Q: What does r²SCAN+U give for VTbO3 (space group P2_1/c)?
A: The μ_net without 4f moments is 0.00 μB per formula unit.